Simulation summary

A He interstitial defect (He_i) in Ba2Ru7O18 (P-1) was studied in r2SCAN, where its binding energy of an extra helium atom to the host lattice equals -1.25 eV, its change in cell volume induced by one extra helium atom equals 7.4 Å3 and its total magnetic moment of the cell with one extra He atom relative to the pristine cell equals 0.00 Bohr magnetons. Ti6C5 (C2/m) was studied in r²SCAN+rVV10, where its mean atomic volume equals 11.0 Å3/atom. NbPdB (Pnma) was studied in r2SCAN, where its mean atomic volume equals 12.6 Å3/atom. Sn2Sb2Te5 (P-3m1) was studied in vdW-DF-cx, where its energy cost of exfoliation per unit area (ΔE_exf) equals 25.7 meV/Å². Within r²SCAN+rVV10, Ta2Pd (Fmmm) is found to have a volumetric mass density of 15.63 g/cm^3, an energy above the convex hull of competing phases of 34 meV/atom, an atomization energy per atom of 7.22 eV/atom and a D(EF) of 0.73 per eV per atom. RbAlS3 (Cc) was studied in HSE06, where its computed minimum direct band gap equals 3.69 eV, its computed energy gap including spin-orbit interaction equals 3.59 eV, its volumetric mass density equals 2.40 g/cm^3 and its energy above the convex hull of competing phases equals 33 meV/atom. Within a learned potential, on slabs that it relaxed and DFT didn't, Hf4ZnN2 (Cmcm) is found to have a weighted surface energy ⟨γ⟩ from the Wulff construction (slabs optimised with an ML potential, not with DFT) of 2.32 J/m2, a Wulff area fraction of the main facet family from slabs relaxed with a machine-learning potential but not with DFT of 34 %, a Wulff shape flatness (MLIP-relaxed slabs, no DFT relaxation) of 1.02, a Wulff shape elongation (MLIP-relaxed slabs, no DFT relaxation) of 1.07 and an equilibrium morphology sphericity (slabs optimised by ML potential, not by DFT) of 0.94. Si3P4 (I-42m) was studied in HSE06, where its computed band gap equals 1.08 eV. Within r²SCAN+rVV10, Ca3(TeO3)2Br2 (C2/m) is found to have a magnetic moment per atom of 0.00 μB per atom. Within r2SCAN, NiPt15Si24 (P3m1) is found to have a volumetric mass density of 9.67 g/cm^3, an energy above the convex hull of competing phases of 21 meV/atom, an atomization energy per atom of 5.57 eV/atom and a D(EF) of 0.24 per eV per atom. Y2Si3 (Imm2) was studied in r2SCAN, where its B0 equals 82 GPa. Within r²SCANh, AgB3O5 (Pna2_1) is found to have a magnetic moment per atom of 0.00 μB per atom. L21 Ru2TaGa was studied in r2SCAN, where its magnetic moment per atom equals 0.00 μB per atom. Within a hydrogen-like model (on r²SCAN+rVV10's band mass), substitutional Ga on the Cd site (Ga_Cd) in Cd3Te2S (P3m1) (remark: a hydrogen-like estimate) is found to have a donor depth below Ec of 0.02 eV and a deepest defect transition level, from the nearer of the VBM and CBM of 0.02 eV. forsterite (Mg2SiO4) (Pnma) was studied in r2SCAN, where its magnetic moment per atom equals 0.00 μB per atom. Ti7O13 (P-1) was studied in r²SCAN+U, where its B0 equals 196 GPa. Sr2CaRh (Pnma) was studied in r2SCAN, where its magnetic moment per atom equals 0.00 μB per atom. Cu2InAlTe2Se2 (C2) was studied in r²SCAN+rVV10, where its magnetic moment per atom equals 0.00 μB per atom. Within r2SCAN, ZrTa3B4 (Pmm2) is found to have a mean atomic volume of 11.8 Å3/atom. BaMg2Si2O7 (C2/c) was studied in r2SCAN, where its volumetric mass density equals 3.72 g/cm^3, its energy above the convex hull of competing phases equals 3 meV/atom and its atomization energy per atom equals 6.04 eV/atom. The (100) surface plane of LiMgAg3 (P2_1/m) was studied in r2SCAN, where its E_vac − EF equals 3.65 eV. A single molybdenum impurity atom in MnGe2 (I4/mcm) was studied in r2SCAN, where its dilute heat of solution of Mo equals -0.25 eV, its solution enthalpy ΔH_sol of Mo at the solid solubility limit equals 0.18 eV and its lattice volume change per dissolved molybdenum atom equals 7.2 Å3. Within HSE06, Cs3CuS2 (R-3c) is found to have a computed band gap of 2.95 eV. Within rev-vdW-DF2, Ge2As2Te5 (P-3m1) is found to have a magnetic moment per atom of 0.00 μB per atom.